β-gallium(III) oxide, carbon-on-oxygen substitution, charge +1, spin 1/2, on the O site with 3 Ga at a mean 1.87 Å, about Cs symmetry, nucleus: Ga with 5 O at 1.91 to 2.10 Å and 1 C at 2.27 Å, 2.27 Å from the atom with the most spin by r2SCAN on HSE06 geometries (remark: this charge is never the stable one; the isotropic part lacks core polarization; in a test radical the isotropic part was over 25% off the all-electron value) => A$_{iso}$(⁶⁹Ga) 195 MHz, dipolar hyperfine coupling T(⁶⁹Ga) (A∥ = A$_{iso}$ + 2T) 28.7 MHz
a 4-layer stack of WS2 in AbA CaC AbA BaB stacking, sites lettered from the bottom, anions in capitals by rev-vdW-DF2 (remark: not checked against measurements) => interlayer distance between the facing atomic planes of layers 1 and 2 from the bottom 3.052 Å, interlayer distance between the facing atomic planes of layers 2 and 3 from the bottom 3.050 Å, interlayer distance between the facing atomic planes of layers 3 and 4 from the bottom 3.056 Å
the gas-phase reaction CoCp2 → CoCp + Cp by ωB97M-V//PBE0-D3(BJ) (remark: not checked against measurements; unsure, as CCSD(T) disagrees; a ground state's spin is unsure) => molar enthalpy of reaction at 298 K 347.8 kJ mol⁻¹
the reaction Al(CH3)Cl* → Al(CH3)* + Cl* on Al/Rh-terminated RhAl(110) by optB88-vdW//rev-vdW-DF2 (remark: the same calculation in rev-vdW-DF2 missed its lab check) => E$_{TS}$ − E$_{IS}$, with the adsorbed reactant as initial state 0.11 eV